Simulation summary

WMo2O8 (P-3m1), +1.5% biaxial strain in the (0001) plane / vdW-DF-cx (remark: doubtful: it relaxed to a cell whose proportions differ from the given one's by over 8%) / density of states within about 0.4 eV of the Fermi energy: 0.319 states/eV per atom / strain energy per atom: 2.134 meV/atom / mean in-plane normal stress in the tension-positive convention: 1.504 GPa
AuPdSn (No. 31), lattice parameters set to AuInSn values / LDA / density of states within about 0.4 eV of the Fermi energy: 0.519 states/eV per atom